{"compound": "PdSiTe3", "space_group": "C2/m", "method": "r2SCAN+rVV10", "field gradient Vzz (Si) [×10²¹ V/m²]": -0.94, "field gradient's asymmetry (Si)": 0.28}
{"compound": "Pr2ZnGeO6", "space_group": "R-3", "method": "r2SCAN shifted to the HSE06 gap", "refractive index at long wavelengths": 2.05, "electronic permittivity": 4.19, "refractive index at 589 nm": 2.08, "birefringence at long wavelengths": 0.057, "birefringence at 589 nm": 0.059, "Abbe number": 45}
{"compound": "TaPd8Al2", "space_group": "Immm", "method": "r²SCAN", "permittivity at 633 nm (ε1)": 4.1, "permittivity at 633 nm (ε2)": 28}
{"compound": "half-Heusler YPdSb", "space_group": "F-43m", "method": "r²SCAN", "electrons per atom (filled shells, Y 4d)": 2.0, "band centre from the valence band top (filled shells, Y 4d) [eV]": -2.91, "electrons per atom (filled shells, Pd 4d)": 9.3, "band centre from the valence band top (filled shells, Pd 4d) [eV]": -3.83, "electrons per atom (filled shells, Sb 5s)": 1.5, "band centre from the valence band top (filled shells, Sb 5s) [eV]": -10.09}
{"compound": "Ba2Pt4In3Sb", "space_group": "P-4m2", "method": "r²SCAN", "interband ε2 (3 eV)": 6.5, "interband ε2 (5 eV)": 6.6}
{"compound": "LiMnNpO6", "space_group": "P42nm", "method": "r2SCAN shifted to the HSE06 gap", "refractive index at long wavelengths": 2.58, "electronic permittivity": 6.66, "refractive index at 589 nm": 2.80, "birefringence at long wavelengths": 0.091, "birefringence at 589 nm": 0.072, "onset of direct absorption at 1 per μm [eV]": 2.64}
{"compound": "Y12Co6Al", "space_group": "Im-3", "method": "r²SCAN", "field gradient Vzz (Al) [×10²¹ V/m²]": 0.00}
{"compound": "Ba3Sr2Al5Sn", "space_group": "P-6m2", "method": "r²SCAN", "states at the Fermi level per eV per atom of its element (Ba 5d)": 0.43, "states at the Fermi level per eV per atom of its element (Sr 4d)": 0.24, "states at the Fermi level per eV per atom of its element (Al 3p)": 0.39, "states at the Fermi level per eV per atom of its element (Sn 5s)": 0.005, "states at the Fermi level per eV per atom of its element (Sn 5p)": 0.44}